{"compound": "Sr2Au", "space_group": "Cmc21", "method": "DFT (r2SCAN)", "Im ε_inter at ħω = 0.5 eV": 42, "Im ε_inter at ħω = 0.75 eV": 22, "Im ε_inter at ħω = 1 eV": 26, "Im ε_inter at ħω = 1.25 eV": 30, "Im ε_inter at ħω = 1.5 eV": 19, "Im ε_inter at ħω = 2 eV": 8.3}
{"compound": "LiBa3TaO6", "space_group": "R-3c", "method": "DFT (r2SCAN)", "B/G": 2.96, "vl [km/s]": 4.54, "shear wave velocity [km/s]": 2.19, "Debye-averaged speed of sound [km/s]": 2.46, "T_Debye [K]": 290, "minimum lattice thermal conductivity [W/(m·K)]": 0.78}